DFT results

We ran HSE06 on Pt atom adsorbed on the surface of a freestanding 1T-SnS₂ monolayer (remark: such sites, shapes and spins missed their lab check) and found that its height of platinum above the surface atomic plane of the 2D layer (charge state +1) is 0.20 Å, its q_Bader(Pt), charge state +1 is 0.03 e, its net magnetic moment from spin at q = 0 is 0.0 Bohr magnetons, its nearest-neighbour Pt–S distance in charge state 0 is 2.32 Å, its height of platinum above the surface atomic plane of the 2D layer (charge state 0) is 0.21 Å and its q_Bader(Pt), charge state 0 is -0.12 e.